At the SCAN level, YScCu2O2TeSe (Imm2) (remark: doubtful: it includes the strain energy of another functional's geometry) shows an energy of mixing from YScCu2O2Se2 and YScCu2O2Te2 in the P4mm structure of 9.407 meV/atom.
According to SevenNet-0 (machine-learned potential), Y2Sc2Cu4O4Te3Se (I4mm) (remark: doubtful: the cell and its end members may not have kept one structure) has an energy of mixing from YScCu2O2Se2 and YScCu2O2Te2 in the P4mm structure of 9.970 meV/atom.